Task: estimate the HSE06 hybrid DFT result for Ni(UO₂)₂(AsO₄)₂·12H₂O in No. 2.
Answer: computed direct band gap 4.22 eV and computed band gap including spin-orbit coupling 4.07 eV

Task: estimate the r2SCAN meta-GGA result for La₇Ga₃N₂ in No. 65.
Answer: volume 26.2 A^3/atom